First-principles data

When a pair of carbon and nitrogen interstitials in Mo [No. 229] (pair at 2.85 Å in a cell of 108 lattice sites, bridged by 2 host atoms, 6 Mo in the first shell of C, 6 in that of N) is calculated with RPBE on rescaled r2SCAN geometries (remark: not checked against measurements; the interaction reaches far, so further shells and periodic images may matter), the E_bind (> 0 attractive, < 0 repulsive) is 0.304 eV.